Simulation summary

formula  space group  case  functional  remark  result
La15RuO16Se4S8  #25  (001) slab  r2SCAN  may be polar  surface energy 0.77 J m⁻²
α-sodium aluminate  #166  -  r2SCAN  -  theoretical smallest valence-to-conduction band separation at the same k-point 5.91 eV